Simulation summary

LiCuTe in P4/nmm, #129 was studied in r2SCAN+rVV10, where its mass density equals 5.84 g/cm^3, its energy relative to competing phases equals 37 meV/atom and its E_coh equals 3.34 eV/atom.
Within r2SCAN, ThRhH6 in F-43m, #216 is found to have a cell volume per atom of 11 Å3/atom.
Cs2SnH2F4 in C2/m, #12 was studied in r2SCAN+rVV10, where its mass density equals 4.52 g/cm^3, its energy relative to competing phases equals 106 meV/atom and its E_coh equals 3.55 eV/atom.
MgZr2I4Cl2 in P-3m1, #164 (temperature: 300) was studied in Boltzmann equation in PET-MAD, on a structure that the potential relaxed and DFT didn't, where its mean lattice thermal conductivity κL at 300 K (BTE, machine learning potential) equals 6.47 W/(m K), its mean lattice contribution to the thermal conductivity at 300 K with all elements monoisotopic (Boltzmann equation, machine-learnt potential) equals 6.52 W/(m K), its relative contribution of four-phonon processes to the scattering of heat-carrying modes at 300 K, from the Boltzmann transport equation with a machine-learned potential equals 7 % and its thermal-conductivity-weighted median phonon mean free path at 300 K from the BTE with a machine-learning interatomic potential equals 43.0 nm.